Simulation summary

Calculations on Ba4PtTi2O10 (space group Cmce) with r²SCAN shifted to the HSE06 gap yield a refractive index at long wavelengths of 2.10, an electronic permittivity of 4.42, a refractive index at 589 nm of 2.16, a birefringence at long wavelengths of 0.079, a birefringence at 589 nm of 0.086 and a Abbe number of 27.
With r²SCAN shifted to the HSE06 gap, we obtain for RbPaNb2O8 (space group P-3m1) a refractive index at long wavelengths of 1.77, an electronic permittivity of 3.14, a refractive index at 589 nm of 1.80, a birefringence at long wavelengths of 0.078, a birefringence at 589 nm of 0.081 and a Abbe number of 35.
With r2SCAN meta-GGA, we obtain for BaSe2O5 (space group P21/c) a shear modulus of 20.5 GPa, a Young's modulus of 52.2 GPa, a Poisson ratio of 0.27, a density of 4.74 g/cm³, a hydrostatic bulk modulus of 37.9 GPa and a universal anisotropy index of 0.48.
With r2SCAN meta-GGA, we obtain for La3Si2O8F (space group C2/c) a bulk modulus of 113 GPa.
Calculations on CaMg3Ga4 (space group P4/mmm) with r2SCAN meta-GGA (remark: metallic, and in good metals electrons carry most of the heat) yield a bulk over shear modulus of 2.55, a longitudinal sound speed of 4.30 km/s, a transverse sound speed of 2.18 km/s, a mean sound speed of 2.45 km/s, a Debye temperature of 269 K and a minimum lattice thermal conductivity of 0.66 W/(m K).
Calculations on Au2PuCl6 (space group C2/c) with r²SCAN+rVV10 yield a nearest neighbours (Au–Cl) of 2.31 Å and a nearest neighbours (Pu–Cl) of 2.50 Å.
Calculations on Gd2TiO5 (space group P21/c) with r2SCAN meta-GGA yield a field gradient Vzz (Ti) of 7.72 ×10²¹ V/m², a field gradient's asymmetry (Ti) of 0.97, a quadrupole coupling size (Ti) of 46.1 MHz and a highest NQR line (Ti) of 8.88 MHz.
With r²SCAN+rVV10, we obtain for CsSb2S4 (space group P-1) an elastic constant (C44) of 21.3 GPa, an elastic constant (C55) of 13.9 GPa, an elastic constant (C66) of 14.1 GPa, an elastic constant (C14) of 2.1 GPa, an elastic constant (C15) of 1.7 GPa and an elastic constant (C16) of 8.4 GPa.
With r2SCAN meta-GGA, we obtain for Y4Ru3Ga (space group P4/mmm) a states at the Fermi level of 0.57 per eV per atom.
With r2SCAN meta-GGA, we obtain for YZrCo8B2 (space group Cmmm) a states at the Fermi level of 0.80 per eV per atom.
Calculations on LaMgIn6 (space group P4/mmm) with r2SCAN meta-GGA yield a volume of 25.9 Å³ per atom.
With r²SCAN+U+rVV10, we obtain for CsCrCl3 (space group C2/c) a formation energy of -1.80 eV per atom.
Calculations on InZr4Se8 (space group R-3m) with r²SCAN+rVV10 yield a states at the Fermi level per eV per atom of its element (In 5s) of 0.087, a states at the Fermi level per eV per atom of its element (In 5p) of 0.028, a states at the Fermi level per eV per atom of its element (Zr 4d) of 0.78 and a states at the Fermi level per eV per atom of its element (Se 4p) of 0.090.
With HSE06 hybrid DFT, we obtain for EuLuSi4N7 (space group P63mc) a calculated band gap of 2.70 eV.
With r2SCAN meta-GGA, we obtain for Ba4AgZn3 (space group Pmm2) a shear modulus of 5.2 GPa, a Young's modulus of 14.5 GPa, a Poisson ratio of 0.39, a density of 4.99 g/cm³, a hydrostatic bulk modulus of 21.4 GPa and a universal anisotropy index of 3.6.
With r2SCAN meta-GGA, we obtain for CuAuF6 (space group R-3) an elastic constant (C15) of -8.2 GPa.